DFT results

c-In2O3, carbon replacing oxygen neighboring molybdenum replacing indium (C_O–Mo_In), charge +3, on the In site with 6 O at 2.18 Å, atom: Mo with 1 C at 1.82 Å and 5 O at 2.02 to 2.13 Å, part of the defect by r2SCAN ΔSCF (remark: such values missed their lab check, which had only other elements) → initial-state part of the Mo 3d shift (relative to Mo on In's site at charge +3) -2.32 eV